First-principles data

With r2SCAN, we obtain for Ta4GeP (P4/mcc) an electric field gradient V$_{zz}$ at Ta of -15.7 ×10²¹ V/m², an asymmetry parameter of the electric field gradient at Ta of 0.49, a Ta quadrupolar coupling constant C$_{Q}$ (absolute value) of 1200 MHz, a highest-frequency Ta NQR line of 251 MHz, an electric field gradient V$_{zz}$ at Ge of 11.9 ×10²¹ V/m² and an asymmetry parameter of the electric field gradient at Ge of 0.00. Calculations on CNi$_{2}$RuZn (P4/mmm) with r2SCAN yield an electric field gradient V$_{zz}$ at C of -0.70 ×10²¹ V/m² and an asymmetry parameter of the electric field gradient at C of 0.00. Calculations on BiCsO$_{2}$ (C2/c) with r2SCAN yield an electric field gradient V$_{zz}$ at Cs of -9.21 ×10²¹ V/m², an asymmetry parameter of the electric field gradient at Cs of 0.94, a Cs quadrupolar coupling constant C$_{Q}$ (absolute value) of 0.763 MHz, a highest-frequency Cs NQR line of 0.148 MHz, an electric field gradient V$_{zz}$ at Bi of -64.9 ×10²¹ V/m² and an asymmetry parameter of the electric field gradient at Bi of 0.90. With r2SCAN+rVV10, we obtain for C$_{16}$H$_{12}$Br$_{2}$N$_{4}$Zn (P$\bar{1}$) an electric field gradient V$_{zz}$ at Zn of 2.81 ×10²¹ V/m², an asymmetry parameter of the electric field gradient at Zn of 0.14, a Zn quadrupolar coupling constant C$_{Q}$ (absolute value) of 8.29 MHz and a highest-frequency Zn NQR line of 2.48 MHz.